With r2SCAN+D3(BJ), we obtain for an atomically thin sheet of ZrSe2Cl2 in C2/m (2 layers thick) an E_vac − E_VBM of 6.0 eV.